Simulation summary

crystal, symmetry, theory, calculated VBM–CBM gap [eV]
LiYC, F-43m, QSGW, 1.73